Simulation summary

Formula & System & Theory & Remark & Result \\
\hline
O vacancy decorated with 2 H atoms in the interfacial region of Al$_2$O$_3$ on GaN(0001) & 4.8 Å into amorphous Al$_2$O$_3$ from interface 1 (Ga face, (0001), of GaN) & HISS & one site in one model; one charge is only metastable; the passivant doesn't stay bonded at the defect; the same calculation in HSE06 missed its lab check & energy of the +3/+2 transition level relative to the valence-band edge of GaN -0.55 eV \\
Ruddlesden-Popper phase Ba$_5$Sn$_4$O$_{13}$ & unstressed I4/mmm phase, ideal Ruddlesden-Popper setting with a ≤ b & LDA & the same calculation in PBEsol on the r2SCAN+rVV10 structure missed its lab check & ε$_∞$ along a 4.60; ε$_∞$ (E ∥ b) 4.60; optical dielectric constant along the c axis 4.65 \\
gaseous InCl3(NMe3) & name: trichloro(trimethylamine)indium & G0W0@ωB97X-D3(BJ)//ωB97X-D3(BJ) & - & electron binding energy of occupied level 1, numbered downward from the highest with degenerate levels taken together 11.1 eV \\
interstitial H near the interface of amorphous Al2O3 on amorphous SiO2 & 4.7 Å into the amorphous SiO2 from interface 1, bonded to 1 O at charge +1, bonded to 1 Si at charge -1, Fermi level at the VBM of amorphous Al2O3, against H2 molecules & HISS & one site in one model; the H stays a proton, with its electrons on the stack's own atoms; not converged with the cell's size; not checked against measurements & formation energy for a defect charge of 0 1.75 eV \\